Calculated properties

YBi3V4O16 [C222] was studied in r2SCAN (remark: signs depend on the cell's orientation), where its piezoelectric stress constant (e14) equals -0.19 C/m2, its piezoelectric stress constant (e25) equals 0.19 C/m2 and its piezoelectric stress constant (e36) equals 0.10 C/m2. Within r2SCAN, Hf₂La₂O₇ [P2₁] (remark: signs depend on the cell's orientation) is found to have a piezoelectric stress constant (e34) of -1.93 C/m2 and a piezoelectric stress constant (e36) of 0.16 C/m2. Within r²SCAN+rVV10 and r²SCAN, BaAg2GeTeS3 [P1] (remark: signs depend on the cell's orientation) is found to have a piezoelectric stress constant (e21) of 0.03 C/m2, a piezoelectric stress constant (e22) of -0.39 C/m2, a piezoelectric stress constant (e23) of 0.14 C/m2, a piezoelectric stress constant (e24) of 0.12 C/m2, a piezoelectric stress constant (e25) of -0.01 C/m2 and a piezoelectric stress constant (e26) of 0.28 C/m2. Mg2InNbN4 [Pmn21] was studied in r2SCAN (remark: signs depend on the cell's orientation), where its piezoelectric stress constant (e15) equals 0.19 C/m2, its piezoelectric stress constant (e24) equals 0.27 C/m2, its piezoelectric stress constant (e31) equals 0.48 C/m2, its piezoelectric stress constant (e32) equals 0.40 C/m2 and its piezoelectric stress constant (e33) equals -1.30 C/m2. wurtzite MgS [P6₃mc] was studied in r2SCAN (remark: signs depend on the cell's orientation), where its piezoelectric stress constant (e15) equals -0.19 C/m2, its piezoelectric stress constant (e31) equals -0.26 C/m2 and its piezoelectric stress constant (e33) equals 0.62 C/m2. huntite-type GdCr₃B₄O₁₂ was studied in r²SCAN+U and HSE06 (remark: signs depend on the cell's orientation), where its piezoelectric stress constant (e11) equals -0.67 C/m2 and its piezoelectric stress constant (e14) equals 0.35 C/m2. Within r2SCAN, Ga₂CuAsS₂ [I4̄m2] (remark: signs depend on the cell's orientation) is found to have a piezoelectric stress constant (e15) of 0.00 C/m2 and a piezoelectric stress constant (e31) of -0.08 C/m2. PtFeZr₂Sb₂ [I4̄2d] was studied in r2SCAN (remark: signs depend on the cell's orientation), where its piezoelectric stress constant (e14) equals 0.38 C/m2 and its piezoelectric stress constant (e36) equals 0.72 C/m2. Within r2SCAN, Zn₃SeS₂ [Cc] (remark: signs depend on the cell's orientation) is found to have a piezoelectric stress constant (e31) of 0.05 C/m2, a piezoelectric stress constant (e32) of 0.05 C/m2, a piezoelectric stress constant (e33) of -0.09 C/m2 and a piezoelectric stress constant (e35) of 0.00 C/m2. MoV₂TiO₆ [R3] was studied in r²SCAN+U and HSE06 (remark: signs depend on the cell's orientation), where its piezoelectric stress constant (e11) equals 0.47 C/m2, its piezoelectric stress constant (e14) equals 0.89 C/m2, its piezoelectric stress constant (e15) equals -1.55 C/m2, its piezoelectric stress constant (e22) equals -0.59 C/m2, its piezoelectric stress constant (e31) equals 0.10 C/m2 and its piezoelectric stress constant (e33) equals -0.05 C/m2. Within r²SCAN+rVV10 and r²SCAN, AsOF [Cc] (remark: signs depend on the cell's orientation) is found to have a piezoelectric stress constant (e31) of -0.01 C/m2, a piezoelectric stress constant (e32) of -0.04 C/m2, a piezoelectric stress constant (e33) of 0.59 C/m2 and a piezoelectric stress constant (e35) of -0.22 C/m2. Be₂MgSe₃ [Cc] was studied in r2SCAN (remark: signs depend on the cell's orientation), where its piezoelectric stress constant (e31) equals -0.05 C/m2, its piezoelectric stress constant (e32) equals -0.02 C/m2, its piezoelectric stress constant (e33) equals -0.02 C/m2 and its piezoelectric stress constant (e35) equals -0.04 C/m2. t-Na₃PS₄ was studied in r2SCAN (remark: signs depend on the cell's orientation), where its piezoelectric stress constant (e14) equals 0.35 C/m2 and its piezoelectric stress constant (e36) equals 0.31 C/m2. Within r²SCAN+U and HSE06, SnScFe₂O₆ [P1] (remark: signs depend on the cell's orientation) is found to have a piezoelectric stress constant (e11) of 0.13 C/m2, a piezoelectric stress constant (e12) of -0.04 C/m2, a piezoelectric stress constant (e13) of 0.05 C/m2, a piezoelectric stress constant (e14) of -0.38 C/m2, a piezoelectric stress constant (e15) of 0.06 C/m2 and a piezoelectric stress constant (e16) of -0.09 C/m2. Within r²SCAN+U and HSE06, TiFe₂Ca₃O₈ [P2₁] (remark: signs depend on the cell's orientation) is found to have a piezoelectric stress constant (e14) of 0.01 C/m2, a piezoelectric stress constant (e16) of -0.22 C/m2, a piezoelectric stress constant (e21) of 0.50 C/m2, a piezoelectric stress constant (e22) of -0.35 C/m2, a piezoelectric stress constant (e23) of 0.24 C/m2 and a piezoelectric stress constant (e25) of 0.00 C/m2. Zn₂SiO₄ [I4̄2m] was studied in r2SCAN (remark: signs depend on the cell's orientation), where its piezoelectric stress constant (e14) equals 0.42 C/m2 and its piezoelectric stress constant (e36) equals 0.56 C/m2.